Calculations on the reaction [C4H9S]* + HfCp2Me2 → Me* + [C4H9S]Hf(C5H5)2Me (HfCp2Me2 = bis(cyclopentadienyl)dimethylhafnium) at a full inhibitor layer of butanethiol (bound by BuSH → C4H9S* + ½ H2; 6.1 per nm²) on bare tungsten(110) (1.48 nm² cell) with r2SCAN+rVV10 (remark: not checked against measurements; from a constrained structure, not a true saddle) yield a ΔETS (vs. separated reactants) of 7.88 eV and a ΔE‡ (from the adsorbed state) of 8.32 eV. Calculations on the reaction C2H2N3* + H2O → triazole + OH* at a full inhibitor layer of 1,2,4-triazole (bound by triazole → C2H2N3* + ½ H2; 5.4 per nm²) on bare Cu(111) (1.48 nm² cell) with rev-vdW-DF2//r2SCAN+rVV10 (remark: r2SCAN+rVV10 missed its lab check on layers' densities and losses; from a constrained structure, not a true saddle) yield a ΔETS (vs. separated reactants) of 0.09 eV. With optB88-vdW//r2SCAN+rVV10, we obtain for the reaction Ru(tmm)(CO)2* + H2 → Ru(tmm)(CO)2(H2) (which leaves the surface) on amorphous HfO2 with 6.7 OH per nm², carrying the product of Ru(tmm)(CO)3 → Ru(tmm)(CO)2* + CO (1.19 nm² cell) (remark: not checked against measurements; one patch of a glass that a learned potential made; the reference surface relaxed to a lower form) a ΔETS (vs. separated reactants) of 0.46 eV, a reaction energy to the adsorbed products, relative to the separated reactants of -0.08 eV, a ΔEr for non-interacting reactants going to non-interacting products of 0.68 eV and a desorption energy of the gaseous by-product of 0.76 eV. Calculations on the reaction Ru(tmm)(CO)3 → Ru(tmm)(CO)2* + CO* (Ru(tmm)(CO)3 = tricarbonyl(trimethylenemethane)ruthenium) at a full inhibitor layer of p-toluidine (bound by toluidine → C7H8N* + ½ H2; 5.6 per nm²), less one molecule per cell, on bare (100) face of TiN (1.78 nm² cell) with rev-vdW-DF2//r2SCAN+rVV10 (remark: not checked against measurements; from a constrained structure, not a true saddle) yield a ΔETS (vs. separated reactants) of 4.68 eV and a shift of the transition-state energy by the inhibitor, inhibited less uninhibited surface, each at its best site of 4.98 eV.